Formula, System, Method, Remark, Segregation energy from the fifth atomic layer to an adatom's place (negative if favourable) [eV], Segregation energy from the fifth atomic layer to the top atomic layer (a site that bears an adatom) (negative if favourable) [eV]
clean InN(0001) with a 2×2 In-adatom reconstruction, "neutral B atom on In's site, 1.30 nm² supercell", r2SCAN+rVV10, this method missed its lab check; includes a rearrangement of the surface, 0.32, -1.47